DFT results

At the vdW-DF3-opt2 level, Pd2 Sc1 Y1 [Fm-3m, cubic] shows a density of states within about 0.2 eV of the Fermi level of 0.674 states/eV per atom and a mean Fermi velocity of 5.919 10⁵ m/s.
According to HSE06, Lu1 N4 Zr3 [Pm-3m, cubic] has a density of states within about 0.2 eV of the Fermi level of 0.216 states/eV per atom.
According to BLYP, B2 Ni1 Re1 [Amm2, orthorhombic] has a density of states within about 0.2 eV of the Fermi level of 0.315 states/eV per atom and a mean Fermi velocity of 3.811 10⁵ m/s.
According to r2SCAN, ScPtNiSn [F-43m] has a density of states within about 0.2 eV of the Fermi level of 0.552 states/eV per atom, a mean Fermi velocity of 4.777 10⁵ m/s, a Drude plasma energy (mean over directions) of 4.528 eV and a resistivity times mean free path, ρλ (mean over directions) of 12.22 10⁻¹⁶ Ω m².
According to r2SCAN, F6 Hf1 Ta1 [Fm-3m, cubic] (remark: doubtful: a missing or small moment may come from starting with too little spin, or none) has a density of states within about 0.2 eV of the Fermi level of 1.102 states/eV per atom.
At the HSE06 level, Al1 Lu1 [Pm-3m, cubic] shows a density of states within about 0.2 eV of the Fermi level of 0.332 states/eV per atom and a mean Fermi velocity of 8.518 10⁵ m/s.
According to LDA, Nb4 Ni1 [C2/m, monoclinic] (cell parameters taken from Nb4Pd) has a density of states within about 0.2 eV of the Fermi level of 1.040 states/eV per atom.
According to r2SCAN, As1 Au1 Sn1 [P3m1, trigonal] has a density of states within about 0.2 eV of the Fermi level of 0.460 states/eV per atom.